First-principles data

Calculations on cubic Ca3PCl3 (Pm-3m) with the RPA on formation and cohesion (on r2SCAN's orbitals) yield a formation energy E_f at the RPA level of -2.28 eV atom⁻¹ and a RPA cohesive energy of 3.92 eV atom⁻¹.

Calculations on orthorhombic SrCu3Ga2 (Cmmm) with the RPA on formation and cohesion (on r2SCAN's orbitals) yield a formation energy E_f at the RPA level of -0.24 eV atom⁻¹ and a RPA cohesive energy of 3.03 eV atom⁻¹.

Calculations on Be2Si2AsP3 (C2) with the RPA on formation and cohesion (on r2SCAN's orbitals) (remark: from grey As) yield a formation energy E_f at the RPA level of -0.44 eV atom⁻¹.

Calculations on BaTi2O5 (Pnma) with the RPA on formation and cohesion (on r2SCAN's orbitals) (remark: from hcp Ti) yield a formation energy E_f at the RPA level of -3.31 eV atom⁻¹.

With the RPA on formation and cohesion (on r2SCAN's orbitals), we obtain for NiAs-type CuSn (P63/mmc) (remark: from white Sn) a formation energy E_f at the RPA level of -0.072 eV atom⁻¹.

With the RPA on formation and cohesion (on r2SCAN's orbitals), we obtain for L12 MnNi3 (remark: from α-Mn) a formation energy E_f at the RPA level of -0.172 eV atom⁻¹.

With the RPA on formation and cohesion (on r2SCAN's orbitals), we obtain for orthorhombic Mg3WN4 (Pmn21) a formation energy E_f at the RPA level of -0.95 eV atom⁻¹ and a RPA cohesive energy of 4.91 eV atom⁻¹.

Calculations on Ti2AuN MAX phase with the RPA on formation and cohesion (on r2SCAN's orbitals) (remark: from hcp Ti) yield a formation energy E_f at the RPA level of -1.085 eV atom⁻¹.

Calculations on Zn2SnS4 (I-42m) with the RPA on formation and cohesion (on r2SCAN's orbitals) (remark: from white Sn) yield a formation energy E_f at the RPA level of -0.78 eV atom⁻¹.

Calculations on FeB-type TiSi (Pnma) with the RPA on formation and cohesion (on r2SCAN's orbitals) (remark: from hcp Ti) yield a formation energy E_f at the RPA level of -0.69 eV atom⁻¹. When it is measured, the formation enthalpy is -39.2 kcal/mol, or -0.85 eV/atom (298 K).

Calculations on rhombohedral SbI3 with the RPA on formation and cohesion (on r2SCAN's orbitals) yield a formation energy E_f at the RPA level of -0.33 eV atom⁻¹ and a RPA cohesive energy of 1.90 eV atom⁻¹. Experiment gives it a formation enthalpy of -100.4 kJ/mol (hexagonal, 298 K) and a cohesive energy of 1.73 eV per atom (heats of formation).

Calculations on trigonal SrMg2P2 (P-3m1) with the RPA on formation and cohesion (on r2SCAN's orbitals) yield a formation energy E_f at the RPA level of -1.17 eV atom⁻¹ and a RPA cohesive energy of 3.36 eV atom⁻¹.